Simulation summary

* Ru(Me-amd) adsorbed on Ru(10-11), Me-amd: N,N'-dimethylacetamidinate: rev-vdW-DF2 shortest bond from adsorbate Ru to surface Ru 2.38 Å, shortest bond from adsorbate N to surface Ru 2.09 Å, shortest bond from adsorbate C to surface Ru 2.12 Å, Ru-N bond length within the adsorbate 2.08 Å, longest C-N bond length within the adsorbate 1.48 Å, C-C bond length within the adsorbate 1.51 Å